formula & system & method & remark & barrier for 10 Å migration out of its deepest site [eV] \\
\hline
atomic Li incorporated interstitially in silicon-rich a-SiN:H ([H] = 13 at.%) & charge +1, mean over cells & r2SCAN+rVV10 on r2SCAN geometries & not checked against measurements; the glass is a bond-switching model & 1.51 \\
interstitially incorporated La in amorphous Si2N2O & charge +1, mean over cells & PBEsol on r2SCAN geometries & not checked against measurements; a learned potential made the glass; the guest binds to a flaw of the glass in some cells; a lower path may be missing & 5.85 \\
interstitially incorporated Mg in amorphous MgAl2O4 & charge +2, mean over cells & r²SCAN & not checked against measurements; a learned potential made the glass & 1.93 \\
an extra Co atom in amorphous Al2O3 & charge 0, mean over cells & PBEsol on r2SCAN geometries & not checked against measurements; a learned potential made the glass; charge or spin leaves the guest in some cells; an electronic state is unsure & 1.96 \\
interstitially incorporated Li in amorphous MgAl2O4 & charge +1, mean over cells & r²SCAN & not checked against measurements; a learned potential made the glass & 1.63 \\
an extra Sr atom in organosilicate glass (SiCOH) with one methyl group to each Si & charge +2, mean over cells & DD-PBE0 on r2SCAN geometries & not checked against measurements; the glass is a bond-switching model; a saddle is unconfirmed & 1.68 \\
interstitial Al in a-SiOₓ with stoichiometry parameter x = 1.75 & charge 0, mean over cells & DD-PBE0 on r2SCAN geometries & not checked against measurements; the glass is a bond-switching model & 2.46 \\
interstitially incorporated Cu in amorphous Zn2SiO4 & charge +1, mean over cells & r²SCAN & not checked against measurements; a learned potential made the glass & 1.42 \\